HSE06-D3(BJ)//r²SCAN+rVV10 predicts that the etch step (*O)SiF3 + Cl(g) → *O• + SiClF3(g) (Cl• breaking the last Si-O back bond, from the Si side; once the site has reacted with 1 HF) on α-quartz SiO₂(0001) carrying 9.7 F per nm² (1.44 nm² cell) (remark: not checked against measurements; without the halogen atom's spin-orbit coupling) has an adsorption energy of the reactant in the initial state, negative when bound of -0.16 eV, an overall reaction energy, separated reactants to separated products of 1.38 eV and an E(adsorbed products) − E(separated reactants) of 0.96 eV.